Calculated properties

Crystal & Symmetry & Method & V/N [Å³ per atom] \\
\hline
SrCu$_2$Ge$_2$ & I4/mmm & r2SCAN & 18.4 \\
KBr3 & Pbca & r2SCAN+rVV10 & 32.8 \\
Mo$_2$ReAl$_2$Si$_4$ & C222 & PBEsol & 13.6 \\
Rb$_2$ScInO$_4$ & P2/m & HSE06 & 15.1 \\
BaLuTe$_2$ & R-3m & r2SCAN+rVV10 & 33.5 \\
InNb$_2$NCl$_2$ & P-3m1 & PBEsol & 19.5 \\
YbAg5 & F-43m & r2SCAN & 19.7 \\
Au$_2$(SO$_4$)$_3$ & I4$_1$/a & r2SCAN+rVV10 & 21.0 \\
TaPb$_4$Se$_2$ & P3m1 & r2SCAN+rVV10 & 26.8 \\
La$_4$Zn$_3$As$_8$ & P-42m & r2SCAN+rVV10 & 22.7 \\
Li$_2$TlAlS$_4$ & Pmn2$_1$ & r2SCAN+rVV10 & 21.3 \\
Li$_4$CaP$_2$ & R-3m & HSE06 & 16.4 \\
Sr$_2$NbO$_3$N & Cmc2$_1$ & r2SCAN & 14.8 \\
ZnGaBS4 & I-4 & HSE06 & 18.9 \\
Na$_2$PdBr$_6$ & P-31m & r2SCAN+rVV10 & 29.5 \\
K$_2$TeI$_6$ (potassium hexaiodotellurate) & P2$_1$/c & r2SCAN+rVV10 & 41.1 \\